SCAN+rVV10 run on WTiNb2C4 (space group Pmm2) (remark: doubtful: it includes the strain energy of another functional's geometry) finished: ΔH_f = -0.2 eV atom⁻¹
DFT-HSE06 run on orthorhombic GaZn3Hf2 (space group Pmm2) (remark: doubtful: it includes the strain energy of another functional's geometry) finished: ΔH_f = -0.3 eV atom⁻¹